ZrTiMoO6 [Pc, no. 7] was studied in r²SCAN+U and HSE06, where its frequency of the most intense IR-active phonon equals 243 cm-1, its intensity of the strongest infrared line equals 2406 km/mol, its combined IR intensity of all vibrational modes equals 16280 km/mol and its wavenumber of the highest-lying longitudinal polar phonon equals 787 cm-1.